DFT results

| formula | symmetry | case | functional | remark | result | measured |
|---|---|---|---|---|---|---|
| Ca2LaCuSe4 | Cmmm | - | DFT-HSE06 | - | computed band-gap energy 2.16 eV | - |
| Fe7Si | I4/mmm | - | PET-OMat-S (machine-learned potential) | - | bulk modulus K 156 GPa | - |
| Cr4AgZnTe8 | F-43m | - | DFT-r2SCAN | - | ΔHf -0.44 eV per atom | - |
| In5AgAuPd5 | Cm | +1% biaxial strain in the (100) plane | DFT-PBEsol | - | cell volume per atom 20.2 Å^3/atom | - |
| Li3La3Pd2PtSi3 | Imm2 | - | PET-OMAD-S (machine-learned potential) | - | lowest optical phonon frequency at Γ (imaginary shown as negative) 29.91 cm^-1 | - |
| PbRuBa2S6 | P4/mmm | - | DFT-PBEsol | - | density of states N(E) averaged over approximately EF ± 0.2 eV 0.579 states/eV per atom; spin polarisation of the electronic states near the Fermi level -40.51 %; maximum local spin moment 1.708 μB | - |
| Sn2Nb3 | P4/mbm | - | PET-OMat-S (machine-learned potential) | - | cell volume per atom 20.2 Å^3/atom | - |
| PbSnSeTe | P4/nmm | - | DFT (LDA) | doubtful: it includes the strain energy of another functional's geometry | ΔHf -0.43 eV per atom | - |
| Pd3NiFe12 | Pm-3m | - | PET-OMat-S (machine-learned potential) | - | bulk modulus K 167 GPa | - |
| VGaNi3Se8 | R3m | - | PBEsol+DMFT | - | computed band-gap energy 0.00 eV | - |
| Zr4NiIrGe2Si2 | Cm | - | r2SCAN+rVV10 | - | density of states N(E) averaged over approximately EF ± 0.2 eV 0.474 states/eV per atom | - |
| Pd2Cs4Te3Se | Cmc21 | Cm order with 50% unlike pairs | optPBE-vdW | - | hole effective mass (harmonic mean over directions) 1.949 m0 | - |
| WSeBr2I2 | P1 | - | r2SCAN+rVV10 | - | cell volume per atom 33.9 Å^3/atom | - |
| Hf2STe3 | C2/m | +3% biaxial strain in the (100) plane, other dimensions held | r2SCAN+D3(BJ) | doubtful: the result may have an error that comes from the set-up or the analysis | longest Hf bond length in the first coordination shell 2.940 Å | - |
| Ti3Hf3Ge2Si | P-62m | - | PBEsol+DMFT | - | maximum dynamically screened moment of a d shell in the paramagnetic state 0.122 μB; largest instantaneous d-shell moment m_inst 1.630 μB; effective mass enhancement 1.114 | - |
| SnNiCa | P4/nmm | +2% uniaxial strain along [001] | DFT-PBEsol | - | cell volume per atom 22.1 Å^3/atom | - |
| Au2GdGe2 | I4/mmm | - | DFT-r2SCAN | - | density of states N(E) averaged over approximately EF ± 0.2 eV 0.256 states/eV per atom; spin polarisation of the electronic states near the Fermi level -8.45 %; maximum local spin moment 6.795 μB | - |
| Ni5Pd2Fe2 | C2/m | - | DFT-PBEsol | - | magnetic moment per atom 1.06 Bohr magnetons per atom | - |
| V2Mo2STe7 | P3m1 | +1% uniaxial strain along [0001], other dimensions held | r2SCAN+D3(BJ) | - | computed band-gap energy 0.00 eV | - |
| CrWSi4C6 | P3m1 | - | SevenNet-0 (machine-learned potential) | - | bulk modulus K 207 GPa | - |
| SnTiSSe3 | Cm | - | r2SCAN+rVV10 | - | unit cell dimension a 13.84 Å; b-axis lattice constant 3.627 Å; c-axis lattice parameter 6.499 Å; D_calc 4.999 g/cm3; average nearest-neighbor distance ⟨dNN⟩ 2.555 Å; β (conventional cell) 117.5 deg | - |
| Zn2PbHgTe4 | C2/m | - | N12 | - | density of states N(E) averaged over approximately EF ± 0.2 eV 0.374 states/eV per atom | - |
| MgAgCaSr | P-1 | - | DFT-PBEsol | - | ΔHf -0.16 eV per atom | - |
| Al2HgO4 | P-42m | - | DFT-PBEsol | - | cell volume per atom 13.5 Å^3/atom | - |
| GeSi2O6 | C222 | - | rigid-ion Morse (force field) | - | cell volume per atom 14.9 Å^3/atom | - |
| VLaS4 | I41/a | - | DFT-PBEsol | - | GH 14.00 GPa; VRH-averaged elastic modulus E 39.25 GPa; elastic stiffness constant C11 89.31 GPa; elastic stiffness constant C12 55.15 GPa; elastic stiffness constant C13 55.51 GPa | - |
| Ta2O5 | Pbam | -2% uniaxial strain along [100] | DFT-r2SCAN | doubtful | hole effective mass (harmonic mean over directions) 4.252 m0 | - |
| Lu4Te3S4 | C2/m | - | DFT-r2SCAN | - | electron band mass 0.33 m0 | - |
| Zn2Ge2PAs3 | P1 | +2% uniaxial strain along [100] | DFT-r2SCAN | - | unit cell dimension a 6.976 Å; b-axis lattice constant 6.872 Å; c-axis lattice parameter 7.896 Å; D_calc 4.973 g/cm3; average nearest-neighbor distance ⟨dNN⟩ 2.385 Å; shortest As–neighbor distance in the first coordination shell 2.378 Å | - |
| 1T-SnSe2 | P-3m1 | +0.75% biaxial strain in the (10-10) plane | DFT (LDA) | - | electron band mass 0.35 m0 | SnSe2 (P-3m1): electron mass 0.4 m_e (single crystal, effective mass, n-type, uncertainty 0.2) |
| In3Al4P4As3 | R3m | - | DFT-r2SCAN | - | ΔHf -0.52 eV per atom | - |
| GeSiO3 | P2/c | - | DFT-PBEsol | - | computed Eg (direct) 3.384 eV | - |